Calculated properties

tetragonal Sr2Zn3Al4Ge (space group P-4m2) | DFT (r2SCAN) | PDOS(E_F) of strontium 4d orbitals per eV per atom of Sr 0.33 | PDOS(E_F) of zinc 3d orbitals per eV per atom of Zn 0.010 | PDOS(E_F) of aluminum 3p orbitals per eV per atom of Al 0.33 | PDOS(E_F) of germanium 4s orbitals per eV per atom of Ge 0.034 | PDOS(E_F) of germanium 4p orbitals per eV per atom of Ge 0.19